| Compound | Case | Method | Remark | Result |
|---|---|---|---|---|
| SiH3N(CH3)2* → N(CH3)2* + SiH3* on Co-precovered, Si-terminated CoSi2(111) (5.4 Co/nm²) | A = 1.12 nm² | harmonic transition-state theory on rev-vdW-DF2 | this method missed its lab check on clean surfaces' barriers; an adsorbed state may be short-lived; it may split as it lands; may be too fast, as any rise to the separated fragments isn't counted | log10 of the forward rate constant in s⁻¹ (200 °C) -0.6; log10 of the forward rate constant in s⁻¹ (300 °C) 1.9; log10 of the forward rate constant in s⁻¹ (400 °C) 3.7 |
| Ni2Al3(10-11), Al-terminated: cyclo[C(CH)CCCHCH]* → CHC(C)CHCHC* | - | harmonic transition-state theory on rev-vdW-DF2 | this method missed its lab check on barriers; the saddle has no imaginary mode on a rigid slab; the barrier may be too low, as DFT didn't follow the whole path | log10 of the forward rate constant in s⁻¹ (200 °C) 0.0; log10 of the forward rate constant in s⁻¹ (300 °C) 2.2; log10 of the forward rate constant in s⁻¹ (400 °C) 3.9; log10 of the backward rate constant in s⁻¹ (300 °C) 5.7 |